Crystal, System, Functional, Remark, Result
amorphous HfO₂ surface with F at an areal density of 6.7 atoms/nm², "Cl atom (bonded to Al, and to Hf of the surface) of intact adsorbed AlMe2Cl, adsorbate coverage of 0.84 per nm²", r2SCAN ΔSCF on r2SCAN+rVV10 geometries, "not checked against measurements; one small patch, and a learned potential made the glass; the surface is metastable, as it has a lower form", core-level Cl 2p3/2 binding-energy shift (relative to Cl bonded to Al in gaseous AlMe2Cl) -0.66 eV; initial-state part of the Cl 2p3/2 shift (relative to Cl bonded to Al in gaseous AlMe2Cl) 0.76 eV; final-state (screening) part of the Cl 2p3/2 shift (relative to Cl bonded to Al in gaseous AlMe2Cl) -1.42 eV
gas-phase oxidative addition Rh(C2H4)Cp + Cl2 → Rh(C2H4)CpCl2, -, ωB97M-V on a saddle from the learned potential OrbMol-v2, not checked against measurements; DFT didn't confirm this saddle, transition-state electronic energy relative to the separated reactants (singlet path) -126.2 kJ/mol